Q: What does scalar-relativistic r²SCAN give for an isolated system of one neutral magnesium atom and one neutral calcium atom (for the lowest-energy unrestricted determinant found)?
A: The net number of unpaired electrons at 0.125 Å is 2, the net number of unpaired electrons at 0.15 Å is 2, the net number of unpaired electrons at 0.25 Å is 0.00, the net number of unpaired electrons at 0.3 Å is 0.00, the net number of unpaired electrons at 0.35 Å is 0.00 and the net number of unpaired electrons at 0.4 Å is 0.00.

Task: estimate the scalar-relativistic PBE0 result for a single gas-phase pair of neutral Sr atoms (for the lowest-energy unrestricted determinant found) (remark: unlike r2SCAN's).
Answer: net number of unpaired electrons at 0.3 Å 2, net number of unpaired electrons at 1.1 Å 0.00, net number of unpaired electrons at 1.2 Å 2, net number of unpaired electrons at 1.3 Å 2 and net number of unpaired electrons at 1.4 Å 2

Q: What does scalar-relativistic r²SCAN give for an isolated system of one neutral nickel atom and one neutral platinum atom (for the lowest-energy unrestricted determinant found)?
A: The net number of unpaired electrons at 0.35 Å is 0.00, the net number of unpaired electrons at 0.4 Å is 0.00, the net number of unpaired electrons at 0.45 Å is 0.00, the net number of unpaired electrons at 0.5 Å is 0.00, the net number of unpaired electrons at 0.6 Å is 0.00 and the net number of unpaired electrons at 0.7 Å is 0.00.

Q: What does scalar-relativistic r²SCAN give for an isolated system of one neutral sodium atom and one neutral niobium atom (for the lowest-energy unrestricted determinant found)?
A: The net number of unpaired electrons at 1.1 Å is 4, the net number of unpaired electrons at 1.2 Å is 4, the net number of unpaired electrons at 1.3 Å is 4, the net number of unpaired electrons at 1.4 Å is 4, the net number of unpaired electrons at 1.5 Å is 4 and the net number of unpaired electrons at 2 Å is 6.

Q: What does scalar-relativistic ωB97M-V give for an isolated pair of neutral Ag and Hf atoms (lowest electronic state found, spin-unrestricted) (remark: unlike r2SCAN's)?
A: The net number of unpaired electrons at 0.7 Å is 3, the net number of unpaired electrons at 1.8 Å is 1, the net number of unpaired electrons at 2 Å is 1 and the net number of unpaired electrons at 2.2 Å is 1.

Q: What does scalar-relativistic PBE0 give for an isolated system of one neutral titanium atom and one neutral chromium atom (for the lowest-energy unrestricted determinant found) (remark: unlike r2SCAN's)?
A: The net number of unpaired electrons at 0.7 Å is 0.00.

Q: What does scalar-relativistic r²SCAN give for an isolated pair of neutral Zr and In atoms (lowest electronic state found, spin-unrestricted)?
A: The net number of unpaired electrons at 0.3 Å is 5, the net number of unpaired electrons at 0.35 Å is 5, the net number of unpaired electrons at 0.4 Å is 1, the net number of unpaired electrons at 0.45 Å is 3, the net number of unpaired electrons at 0.5 Å is 5 and the net number of unpaired electrons at 0.6 Å is 3.

Q: What does scalar-relativistic CCSD(T) give for an isolated system of one neutral gallium atom and one neutral iridium atom (for the lowest-energy unrestricted determinant found) (remark: unlike r2SCAN's)?
A: The net number of unpaired electrons at 1.6 Å is 0.00.

Task: estimate the scalar-relativistic Hartree-Fock result for an isolated system of one neutral nickel atom and one neutral iodine atom (for the lowest-energy unrestricted determinant found) (remark: unlike r2SCAN's).
Answer: net number of unpaired electrons at 0.3 Å 1, net number of unpaired electrons at 0.35 Å 3, net number of unpaired electrons at 2 Å 3 and net number of unpaired electrons at 2.2 Å 3

Task: estimate the scalar-relativistic CCSD(T) result for an isolated pair of neutral B and W atoms (lowest electronic state found, spin-unrestricted) (remark: unlike r2SCAN's).
Answer: net number of unpaired electrons at 1.6 Å 1 and net number of unpaired electrons at 1.8 Å 1

Q: What does scalar-relativistic r²SCAN give for an isolated pair of neutral V and Hf atoms (lowest electronic state found, spin-unrestricted)?
A: The net number of unpaired electrons at 0.3 Å is 1, the net number of unpaired electrons at 0.35 Å is 1, the net number of unpaired electrons at 0.4 Å is 1, the net number of unpaired electrons at 0.45 Å is 1, the net number of unpaired electrons at 0.5 Å is 1 and the net number of unpaired electrons at 0.6 Å is 1.

Q: What does scalar-relativistic r²SCAN give for an isolated pair of neutral Li and Cr atoms (lowest electronic state found, spin-unrestricted)?
A: The net number of unpaired electrons at 0.7 Å is 1, the net number of unpaired electrons at 0.8 Å is 1, the net number of unpaired electrons at 0.9 Å is 1, the net number of unpaired electrons at 1 Å is 1, the net number of unpaired electrons at 1.1 Å is 1 and the net number of unpaired electrons at 1.2 Å is 5.

Q: What does scalar-relativistic r²SCAN give for an isolated system of one neutral krypton atom and one neutral iridium atom (for the lowest-energy unrestricted determinant found)?
A: The net number of unpaired electrons at 2.4 Å is 3, the net number of unpaired electrons at 2.6 Å is 3 and the net number of unpaired electrons at 2.8 Å is 3.

Task: estimate the scalar-relativistic Hartree-Fock result for an isolated system of one neutral germanium atom and one neutral tantalum atom (for the lowest-energy unrestricted determinant found) (remark: unlike r2SCAN's).
Answer: net number of unpaired electrons at 2.2 Å 5

Q: What does scalar-relativistic r²SCAN give for an isolated system of one neutral potassium atom and one neutral ruthenium atom (for the lowest-energy unrestricted determinant found)?
A: The net number of unpaired electrons at 1.2 Å is 1, the net number of unpaired electrons at 1.3 Å is 1, the net number of unpaired electrons at 1.4 Å is 1, the net number of unpaired electrons at 1.5 Å is 1, the net number of unpaired electrons at 1.6 Å is 1 and the net number of unpaired electrons at 1.8 Å is 1.

Q: What does scalar-relativistic r²SCAN give for an isolated system of one neutral cobalt atom and one neutral silver atom (for the lowest-energy unrestricted determinant found)?
A: The net number of unpaired electrons at 0.3 Å is 0.00, the net number of unpaired electrons at 0.35 Å is 0.00, the net number of unpaired electrons at 0.4 Å is 0.00, the net number of unpaired electrons at 0.45 Å is 0.00, the net number of unpaired electrons at 0.6 Å is 0.00 and the net number of unpaired electrons at 0.7 Å is 0.00.

Task: estimate the scalar-relativistic r²SCAN result for an isolated system of one neutral indium atom and one neutral antimony atom (for the lowest-energy unrestricted determinant found).
Answer: net number of unpaired electrons at 1.5 Å 0.00, net number of unpaired electrons at 1.6 Å 0.00, net number of unpaired electrons at 1.8 Å 0.00, net number of unpaired electrons at 2 Å 0.00, net number of unpaired electrons at 2.2 Å 2 and net number of unpaired electrons at 2.4 Å 2

Q: What does scalar-relativistic r²SCAN give for an isolated system of one neutral argon atom and one neutral scandium atom (for the lowest-energy unrestricted determinant found) (remark: spin-contaminated, so the true ground state's may differ)?
A: The net number of unpaired electrons at 3.25 Å is 1 and the net number of unpaired electrons at 3.5 Å is 1.

Q: What does scalar-relativistic r²SCAN give for an isolated system of one neutral beryllium atom and one neutral tungsten atom (for the lowest-energy unrestricted determinant found)?
A: The net number of unpaired electrons at 1.3 Å is 2, the net number of unpaired electrons at 1.4 Å is 2, the net number of unpaired electrons at 1.5 Å is 2, the net number of unpaired electrons at 1.6 Å is 2, the net number of unpaired electrons at 1.8 Å is 6 and the net number of unpaired electrons at 2 Å is 6.

Task: estimate the scalar-relativistic Hartree-Fock result for an isolated system of one neutral zinc atom and one neutral hafnium atom (for the lowest-energy unrestricted determinant found) (remark: unlike r2SCAN's).
Answer: net number of unpaired electrons at 0.35 Å 4 and net number of unpaired electrons at 2.2 Å 4

Q: What does scalar-relativistic CCSD(T) give for a single gas-phase pair of neutral Ti atoms (for the lowest-energy unrestricted determinant found) (remark: unlike r2SCAN's)?
A: The net number of unpaired electrons at 1 Å is 2, the net number of unpaired electrons at 1.1 Å is 2, the net number of unpaired electrons at 1.2 Å is 2, the net number of unpaired electrons at 1.3 Å is 2 and the net number of unpaired electrons at 1.4 Å is 2.

Task: estimate the scalar-relativistic r²SCAN result for an isolated system of one neutral cobalt atom and one neutral selenium atom (for the lowest-energy unrestricted determinant found).
Answer: net number of unpaired electrons at 1.2 Å 3, net number of unpaired electrons at 1.3 Å 1, net number of unpaired electrons at 1.4 Å 3, net number of unpaired electrons at 1.5 Å 3, net number of unpaired electrons at 1.6 Å 3 and net number of unpaired electrons at 1.8 Å 3

Q: What does scalar-relativistic r²SCAN give for an isolated system of one neutral potassium atom and one neutral silver atom (for the lowest-energy unrestricted determinant found)?
A: The net number of unpaired electrons at 0.8 Å is 0.00, the net number of unpaired electrons at 0.9 Å is 0.00, the net number of unpaired electrons at 1 Å is 0.00, the net number of unpaired electrons at 1.1 Å is 0.00, the net number of unpaired electrons at 1.2 Å is 0.00 and the net number of unpaired electrons at 1.3 Å is 0.00.

Q: What does scalar-relativistic ωB97M-V give for an isolated system of one neutral hydrogen atom and one neutral chromium atom (for the lowest-energy unrestricted determinant found) (remark: unlike r2SCAN's)?
A: The net number of unpaired electrons at 0.5 Å is 3, the net number of unpaired electrons at 0.6 Å is 3 and the net number of unpaired electrons at 0.7 Å is 3.

Q: What does scalar-relativistic ωB97M-V give for an isolated system of one neutral cadmium atom and one neutral lutetium atom (for the lowest-energy unrestricted determinant found) (remark: unlike r2SCAN's)?
A: The net number of unpaired electrons at 2 Å is 1.

Task: estimate the scalar-relativistic r²SCAN result for an isolated system of one neutral sulfur atom and one neutral tellurium atom (for the lowest-energy unrestricted determinant found).
Answer: net number of unpaired electrons at 0.8 Å 2, net number of unpaired electrons at 0.9 Å 2, net number of unpaired electrons at 1 Å 2, net number of unpaired electrons at 1.1 Å 2, net number of unpaired electrons at 1.2 Å 2 and net number of unpaired electrons at 1.3 Å 2

Task: estimate the scalar-relativistic r²SCAN result for an isolated system of one neutral helium atom and one neutral nickel atom (for the lowest-energy unrestricted determinant found).
Answer: net number of unpaired electrons at 2.4 Å 2, net number of unpaired electrons at 2.6 Å 2 and net number of unpaired electrons at 2.8 Å 2

Q: What does scalar-relativistic r²SCAN give for an isolated system of one neutral nitrogen atom and one neutral osmium atom (for the lowest-energy unrestricted determinant found)?
A: The net number of unpaired electrons at 1.1 Å is 1, the net number of unpaired electrons at 1.2 Å is 1, the net number of unpaired electrons at 1.3 Å is 1, the net number of unpaired electrons at 1.4 Å is 1 and the net number of unpaired electrons at 1.5 Å is 1.

Q: What does scalar-relativistic r²SCAN give for an isolated pair of neutral Li and Nb atoms (lowest electronic state found, spin-unrestricted)?
A: The net number of unpaired electrons at 0.1 Å is 4, the net number of unpaired electrons at 0.125 Å is 4, the net number of unpaired electrons at 0.15 Å is 4, the net number of unpaired electrons at 0.2 Å is 4, the net number of unpaired electrons at 0.25 Å is 4 and the net number of unpaired electrons at 0.3 Å is 2.

Task: estimate the scalar-relativistic r²SCAN result for an isolated system of one neutral bromine atom and one neutral palladium atom (for the lowest-energy unrestricted determinant found).
Answer: net number of unpaired electrons at 0.3 Å 1, net number of unpaired electrons at 0.4 Å 1, net number of unpaired electrons at 0.45 Å 1, net number of unpaired electrons at 0.5 Å 1, net number of unpaired electrons at 0.6 Å 1 and net number of unpaired electrons at 0.7 Å 1

Task: estimate the scalar-relativistic r²SCAN result for an isolated system of one neutral lithium atom and one neutral tantalum atom (for the lowest-energy unrestricted determinant found) (remark: spin-contaminated, so the true ground state's may differ).
Answer: net number of unpaired electrons at 0.4 Å 2

Q: What does scalar-relativistic CCSD(T) give for an isolated system of one neutral zinc atom and one neutral indium atom (for the lowest-energy unrestricted determinant found) (remark: unlike r2SCAN's)?
A: The net number of unpaired electrons at 1.5 Å is 1.